Compound  Symmetry  Method  Remark  Formation energy [eV atom⁻¹]  lab value
GeP  R3m  PET-MAD-S 1.6 (machine-learned potential)  doubtful: it includes the strain energy of another functional's geometry  -0.01  GeP (C2/m): formation enthalpy -21 kJ/mol (298.15 K)